reduced-density amorphous InGaZnO4 (ρ = 5.53 g cm⁻³), Zn atom (bonded to 4 O; 2.48 Å from the defect) at interstitial H (charge -1; as a hydroxyl; nearest metals Ga at 2.4 Å, Zn at 2.5 Å, Zn at 2.5 Å, Zn at 2.9 Å and Ga at 3.1 Å) by DFT-r2SCAN (remark: such values missed their lab check; a learned potential made the glass; it may ionize in a larger cell; metals trap two of the electrons, and in HSE06 such forms are almost never as stable as charge +1; includes a lasting rearrangement of the glass) -> C_Q (e²qQ/h) of ⁶⁷Zn -23.3 MHz, quadrupole asymmetry parameter η 0.38
cubic cobalt silicide CoSi2 (Fm-3m), freestanding 2.97 nm thick membrane with (111) surface orientation, made, 29 atomic layers, both faces Si-terminated and cut 1.53 Å above the next Si layer by DFT-r2SCAN (remark: this method missed its lab check on elements' work functions) -> work function Φ 5.72 eV